Calculated properties

| Crystal | Theory | Activation barrier from the separately adsorbed reactants [eV] |
|---|---|---|
| reaction CH2C* + O* → CHC* + OH* on the Rh(100) surface | RPBE//rev-vdW-DF2 | 0.94 |